Calculated properties

Q: What does vdW-DF2 give for SiI$_{4}$ on the 0.25 ML hcp-O (2×2) precovered Ru(0001) surface (molecularly adsorbed at 0.99 per nm²) (remark: not checked against measurements; at best metastable, as a reacted form is lower in r2SCAN+rVV10)?
A: The adsorption energy (negative if bound) is -2.00 eV.

Task: estimate the r2SCAN+rVV10 result for the ligand transfer O* + Hacac → O-H* + acac*, which hands acac to a top Si atom (originally bonded to 4 O) on a-SiO$_{2}$ with 1.4 free OH/nm² (1.45 nm² supercell) (remark: not checked against measurements; a higher saddle may lie on the way; a lower path may exist; one patch of a glass that a learned potential made; the barrier may be largely the molecule's release from another site; the site is in a strained three-membered ring; the surface is metastable, as it has a lower form).
Answer: intrinsic activation energy (relative to the adsorbed reactant) 1.74 eV, apparent activation barrier relative to the separated reactants 0.08 eV and reverse reaction barrier 1.30 eV

Task: estimate the PBE0-D3(BJ)//ωB97X-D3(BJ) result for the dissociative (e,2e) reaction of gas-phase SnCl$_{3}$(O$_{2}$CH) leading to neutral SnCl$_{2}$(O$_{2}$CH) and the Cl⁺ ion (remark: not checked against measurements).
Answer: minimum energy thermochemically required for the reaction at 0 K 16.38 eV

Task: estimate the DFT-LDA result for m-Hf$_{0.25}$Zr$_{0.75}$O$_{2}$ (P21/c) (zero stress, one Zr$_{24}$Hf$_{8}$O$_{64}$ special quasirandom structure (SQS)) (remark: not checked against measurements).
Answer: energy relative to the polar o-phase (Pca2_1) -41.7 meV per formula unit

Q: What does harmonic transition-state theory on r2SCAN+rVV10//rev-vdW-DF2 give for Ti(NH$_{2}$)Br$_{4}$(ads) → TiBr$_{4}$(ads) + NH$_{2}$(ads) on mixed-terminated (N/Ti) TiN(100) (remark: the same calculation in rev-vdW-DF2 missed its lab check on barriers)?
A: The 200 °C forward rate constant, log10(k/s⁻¹) is 0.0, the 300 °C forward rate constant, log10(k/s⁻¹) is 2.2, the 400 °C forward rate constant, log10(k/s⁻¹) is 3.8 and the log10(k$_{rev}$/s⁻¹) at 300 °C, per site at unit coverages is 1.1.

Q: What does r2SCAN-D4/SMD//B3LYP-D4 give for aqueous-phase scission of the silicon–germanium bond in Si(GeH$_{3}$)$_{2}$F-GeH$_{3}$ (a molecular model for SiGe) by the HF$_{2}$⁻ ion (associative attack at 1 molar etchant, with 3 more water molecules included explicitly) (remark: this method missed its lab check; no saddle was found, so a constrained structure stands in for it)?
A: The Gibbs energy of activation Δ‡G for TS1 measured from the isolated reactants (formation of the Si-F bond, 25 °C) is 38.1 kJ mol⁻¹, the Gibbs free energy of TS2 (Si–Ge bond cleavage) relative to the separated reactants at 25 °C is 63.1 kJ mol⁻¹ and the relative Gibbs energy of transition state 3 (Si-F formation and 2 H transfers, separated reactants = 0, 25 °C) is 57.5 kJ mol⁻¹.

Q: What does DFT (PBEsol) give for polar Pca2₁ Hf$_{0.5}$Zr$_{0.5}$O$_{2}$ containing Sr on 3.12% of cation sites together with compensating O-site vacancies on 1.56% of O sites ((001) film, -1% biaxial strain, one Zr$_{16}$Hf$_{15}$SrO$_{63}$ SQS) (remark: not checked against measurements)?
A: The a lattice parameter is 5.200 Å, the unit-cell edge b is 4.990 Å and the lattice constant c is 5.115 Å.

Q: What does DFT (PBEsol) give for a (111) SrTiO$_{3}$/CaZrO$_{3}$ perovskite SL (3 and 1 cation planes in turn, stress-free, space group R3, pseudocubic axes a ≤ b ≤ c, single domain at 0 K and fixed strain) (remark: the same calculation in r2SCAN+rVV10 missed its lab check; the cell is polar, so this may be a frozen ferroelectric's response; omits the quantum motion that keeps real SrTiO3 non-polar)?
A: The directionally averaged static relative permittivity ε$_{r}$ is 68.6, the cross-plane static dielectric constant κ is 61.6, the static ε$_{r}$ (E ∥ a) is 68.1, the total (electronic + ionic) dielectric constant along b is 68.6 and the static relative permittivity along the c axis is 69.0.

Task: estimate the B3LYP-D4/C-PCM result for the first transition state in the aqueous cleavage of the Si-N bond of SiF3-NHSi(OH)3 (a cluster model of silicon nitride) by HF with H3O⁺ (3 further explicit waters, etchant at 1 mol/L, its parts already together, associative path; at this point: Si-F forms and H transfer).
Answer: Si-N bond distance (bond to the leaving group) 1.685 Å, imaginary frequency (absolute value) 219 cm-1, forming Si–F bond distance 2.322 Å and ∠(incoming group···central atom–leaving group) 80 deg

Q: What does PBEsol ΔSCF on r2SCAN+rVV10 geometries give for an N atom (bonded to 3 H, and to Si of the surface) of intact adsorbed NH3 on clean NiSi(010) slab (Miller indices referred to the Pnma cell with b shortest) (areal coverage of 0.89 per square nanometer) (remark: not checked against measurements; the thin slab distorts; the surface is metastable, as it has a lower form)?
A: The N 1s CLS relative to N coordinated to 3 H in an isolated NH$_{3}$ molecule, with the pre-adsorption surface work function added is 0.30 eV.

Task: estimate the PBEsol ΔSCF on r2SCAN geometries result for H$_\text{i}$-N$_\text{O}$ in monoclinic HfO$_{2}$ (charge +2, on the O site with 3 Hf at 2.04 to 2.14 Å, atom: N with 1 H at 1.02 Å, 1 O at 1.49 Å and 2 Hf at 2.17 to 2.27 Å, part of the defect) (remark: such values missed their lab check).
Answer: ΔE$_{B}$(N 1s) relative to N_O (q = -1) 4.45 eV

Task: estimate the transition-state theory on optB88-vdW//r2SCAN+rVV10 result for (cyclopentadienyl)tris(dimethylamido)hafnium adsorbed on a full inhibitor layer of 1,2,4-triazole (bound by triazole → C2H2N3* + ½ H2; 5.4 per nm²), less one molecule per cell, on bare Cu(111) slab (surface cell area 1.48 nm²) (remark: not checked against measurements; the inhibitors move aside, over an unknown barrier; with estimated vibrations).
Answer: Arrhenius desorption activation energy of the intact molecule at 250 °C 1.51 eV, lg(k$_{des}$/s⁻¹), molecular desorption, T = 150 °C 1.5, lg(k$_{des}$/s⁻¹), molecular desorption, T = 250 °C 5.0 and lg(k$_{des}$/s⁻¹), molecular desorption, T = 350 °C 7.3